Simulation summary

Q: What does RPBE molecular dynamics give for a recoiling B atom in BN [F-43m] (bonded to 4 N, 184-atom cell at 0 K, kicked along [0.34 0.92 -1], 49° from pointing at a bonded neighbour, on a line that passes 0.6 Å from the B atom 2.5 Å ahead) (remark: not checked against measurements)?
A: The minimum recoil energy to leave any persistent lattice defect is 64.5 eV.

Q: What does r2SCAN molecular dynamics give for a recoiling O atom in InGaZnO4 (layered, Ga/Zn-ordered structure, axes b < a < c, bonded to 2 Ga and 2 Zn, 182-atom cell at 0 K, kicked along [0.73 1 0.09], 38° from pointing at a bonded neighbour, on a line that passes 0.5 Å from the O atom 3.2 Å ahead) (remark: this method missed its lab check in oxides; may be off, as a trajectory didn't conserve energy well; may depend on the k-points and the cell's size)?
A: The minimum recoil energy to leave any persistent lattice defect is 15.0 eV and the minimum recoil energy to create a vacancy–interstitial pair of either the recoiling atom or another atom is 15.0 eV.